Simulation summary

crystal	space group	system	theory	result
RbO$_8$	P4/mmm, #123	neutral oxygen vacancy (V$_{O}$), 36-atom supercell	DFT (LDA)	density of states within about 0.4 eV of the Fermi level 0.380 states/eV per atom
Mo5RuIrAl	Pmm2	neutral Mo-on-Ru antisite, 32-atom cell	DFT-PBEsol	density of states within about 0.4 eV of the Fermi level 0.654 states/eV per atom
AgAu$_5$O$_4$	C2/m, #12	-	DFT-PBEsol	density of states within about 0.4 eV of the Fermi level 0.413 states/eV per atom; energy of mixing from Ag3O2 and Au3O2 in the R-3m structure -15.29 meV/atom
Pt2CuAl	P4/mmm	-	DFT-PBEsol	density of states within about 0.4 eV of the Fermi level 0.214 states/eV per atom